{"compound": "GaB2N2Sb", "space_group": "Cm, monoclinic", "method": "rVV10", "average DOS within approximately ±0.2 eV of the Fermi level [states/eV per atom]": 0.300}
{"compound": "CrHfCN", "space_group": "R3m, rhombohedral", "method": "SCAN", "average DOS within approximately ±0.2 eV of the Fermi level [states/eV per atom]": 0.204, "average band velocity magnitude at E_F [10⁵ m/s]": 4.424, "spin polarization near the Fermi level [%]": 48.21, "largest local magnetic moment (spin contribution) [Bohr magnetons]": 2.717}
{"compound": "La2AuZn", "space_group": "P4/mmm", "method": "GGA-PBEsol", "average DOS within approximately ±0.2 eV of the Fermi level [states/eV per atom]": 0.940, "average band velocity magnitude at E_F [10⁵ m/s]": 3.363}
{"compound": "NaP (sodium monophosphide)", "space_group": "P4/mmm, tetragonal", "method": "SCAN", "average DOS within approximately ±0.2 eV of the Fermi level [states/eV per atom]": 0.259, "average band velocity magnitude at E_F [10⁵ m/s]": 11.38}
{"compound": "Cu3Ir", "space_group": "Pmm2, orthorhombic", "system": "cell parameters taken from IrCo3", "method": "GGA-PBE", "average DOS within approximately ±0.2 eV of the Fermi level [states/eV per atom]": 0.707, "average band velocity magnitude at E_F [10⁵ m/s]": 3.727}
{"compound": "CuLi3", "space_group": "Pm-3m, cubic", "method": "GGA-PBEsol", "average DOS within approximately ±0.2 eV of the Fermi level [states/eV per atom]": 0.368, "G_Hill [GPa]": 12.38, "VRH-averaged elastic modulus E [GPa]": 32.37, "single-crystal elastic constant C11 [GPa]": 35.35, "single-crystal elastic constant C12 [GPa]": 24.33, "single-crystal elastic constant C44 [GPa]": 21.09}
{"compound": "L21 Ni2FeSi", "method": "AM05", "average DOS within approximately ±0.2 eV of the Fermi level [states/eV per atom]": 0.909, "average band velocity magnitude at E_F [10⁵ m/s]": 3.194, "spin polarization near the Fermi level [%]": -51.16, "largest local magnetic moment (spin contribution) [Bohr magnetons]": 2.612}
{"compound": "cubic perovskite barium ruthenium trioxide", "method": "LDA", "average DOS within approximately ±0.2 eV of the Fermi level [states/eV per atom]": 0.804, "spin polarization near the Fermi level [%]": 2.75, "largest local magnetic moment (spin contribution) [Bohr magnetons]": 0.600}
{"compound": "Ni2Cu3Al5", "space_group": "P4/mmm", "method": "GGA-PBE", "average DOS within approximately ±0.2 eV of the Fermi level [states/eV per atom]": 0.226}
{"compound": "SnSi4", "space_group": "R3m, rhombohedral", "system": "cell parameters taken from GeSi4", "method": "optB88-vdW", "average DOS within approximately ±0.2 eV of the Fermi level [states/eV per atom]": 0.065}
{"compound": "PtPdSi2", "space_group": "Pmn21", "method": "r²SCAN", "average DOS within approximately ±0.2 eV of the Fermi level [states/eV per atom]": 0.227}
{"compound": "CuSr2O2Br2", "space_group": "I4/mmm, tetragonal", "system": "under biaxial strain of -1.2% in the (100) plane", "method": "PBE+D3(BJ)", "average DOS within approximately ±0.2 eV of the Fermi level [states/eV per atom]": 0.131, "strain energy per atom [meV/atom]": 1.726, "direction-averaged in-plane stress σ_ip (positive for tension) [GPa]": -1.031}
{"compound": "Ti2ZrHfN4", "space_group": "Cm, monoclinic", "system": "+3% strain applied along the [010] axis", "method": "GGA-PBEsol", "average DOS within approximately ±0.2 eV of the Fermi level [states/eV per atom]": 0.406, "strain energy per atom [meV/atom]": 11.42, "σ (uniaxial, tension positive) [GPa]": 11.60}
{"compound": "PtOS", "space_group": "P4/nmm, tetragonal", "method": "GGA-PBE", "average DOS within approximately ±0.2 eV of the Fermi level [states/eV per atom]": 0.520}
{"compound": "rock-salt zirconium(III) nitride", "system": "under biaxial strain of +3% in the (001) plane", "method": "GGA-PBE", "average DOS within approximately ±0.2 eV of the Fermi level [states/eV per atom]": 0.355, "average band velocity magnitude at E_F [10⁵ m/s]": 9.498, "strain energy per atom [meV/atom]": 35.92, "direction-averaged in-plane stress σ_ip (positive for tension) [GPa]": 14.64}
{"compound": "PtNi5", "space_group": "Cmmm", "system": "+2% uniaxial strain along [001]", "method": "GGA-PBE", "average DOS within approximately ±0.2 eV of the Fermi level [states/eV per atom]": 1.654, "spin polarization near the Fermi level [%]": -75.44, "largest local magnetic moment (spin contribution) [Bohr magnetons]": 0.687, "strain energy per atom [meV/atom]": 2.278, "σ (uniaxial, tension positive) [GPa]": 3.322}